Computed values

the wurtzite magnesium selenide(10-10) surface (P63mc) was studied in r²SCAN, where its ionization potential equals 6.42 eV. monoclinic Ca3P14 (P21/c) was studied in r²SCAN, where its E_form equals -0.50 eV atom⁻¹. Within r²SCAN, MnGa4O8 (C2/m) (remark: the magnetic order is undecided) is found to have a maximum atomic magnetic moment μ_max of 2.50 Bohr magnetons, a μ_0M of 0.25 T and a FM stabilisation energy against the most favourable competing order of 0.0 meV per magnetic atom. rhombohedral Hf6Al7 (R-3m) was studied in r²SCAN, where its density ρ equals 8.89 g/cm^3, its E_hull (compound itself excluded from the hull) equals -12 meV per atom, its cohesive energy E_c equals 5.40 eV atom⁻¹ and its DOS at the Fermi level equals 0.39 per eV per atom.